Q: What does RPBE at r2SCAN's lattice give for the H-Ag pair (H_i–Ag_Zn) in zinc oxide (ZnO) (charge state 0, Cs symmetry)?
A: The H–O bond length at the defect is 0.987 Å.

Q: What does r2SCAN+rVV10 give for the antipolar Pbca phase of ZrO2 with Mg substituted on 3.12% of the cation sites and 1.56% of the O sites vacant for charge compensation (polar-phase (111) in-plane lattice, ε_∥ = 0%, this phase in its lowest-energy epitaxial orientation, single quasirandom Zr31MgO63 supercell) (remark: not checked against measurements)?
A: The shortest pseudocubic lattice parameter is 5.043 Å, the intermediate pseudocubic lattice parameter is 5.093 Å and the largest of the three pseudocubic cell lengths is 5.264 Å.